Simulation summary

Compound; Symmetry; Theory; Heat of formation [eV per atom]; experiment
YCu5S4; P-1; r2SCAN+rVV10; -0.73; -
BaRh2Ge2As4; P1; r2SCAN; -0.54; -
ZrN; #194; r2SCAN; -1.81; ZrN (Fm-3m): formation enthalpy = -87 kcal/mol (298 K)
FeGa2Te5; #166; r2SCAN+rVV10; -0.14; -